DFT results

| Formula | Space group | System | Functional | Result | measured |
|---|---|---|---|---|---|
| VCo3Si4 | R3 | - | r²SCAN | formation energy -0.36 eV per atom | - |
| cubic perovskite BaTiO3 | - | - | r2SCAN+rVV10 | ρ 6.13 g/cm^3; formation energy with respect to competing phases 5 meV per atom; cohesive energy 6.62 eV per atom | density 6 g/cm³ (cubic perovskite, approximate) |
| Sm4IrTl | F-43m | - | r²SCAN | formation energy -0.58 eV per atom | - |
| CuNi2Te2 | Pmm2 | (010) facet, no spin | r2SCAN+rVV10 | work function 4.63 eV | - |